PaCoSn (F-43m) by r²SCANh → magnetization M 0.00 Bohr magnetons per atom
thorium monosilicide (Fm-3m, cubic) by r²SCAN+rVV10 → crystal density 7.86 g cm⁻³, energy relative to the most stable decomposition products 35 meV atom⁻¹, cohesive energy per atom 6.28 eV per atom, total DOS at the Fermi energy 0.27 per eV per atom; vs experiment: ThSi (B27, Pnma): density = 9.03 g/cm³ (calculated from lattice constants, X-ray)
Al2BiO6Y (R3, rhombohedral), ion: Cu, by: interstitial, directions: 1 by a search for hops corrected in HSE06 (with a learned potential, which alone relaxed some or all structures) (remark: here with no correction for the supercell's size) → HSE06 diffusion barrier for interstitial copper along the most favourable path 1.13 eV
Ba3Se5V (P-3c1, trigonal) by HSE → calculated direct gap E_g^dir 0.59 eV
Ba2GeSiN4 (Cmc21) by HSE → calculated energy band gap 2.44 eV
Al3Pd (P63/mmc, hexagonal) by GGA-PBEsol → crystal density 4.87 g cm⁻³, energy relative to the most stable decomposition products 168 meV atom⁻¹, total DOS at the Fermi energy 0.66 per eV per atom; vs experiment: Al3Pd (phase not stated): density = 4.583 g/cm³ (X-ray)
tantalum (Cmmm, orthorhombic) by r²SCAN → magnetization M 0.00 Bohr magnetons per atom
KRu8Sn4Sr2Ta4 (P4/mmm, tetragonal) by r²SCAN+rVV10 → highest magnetic moment on any atom 0.08 μ_B, magnetization 0.02 T, magnitude of the spin polarization at the Fermi level 51 %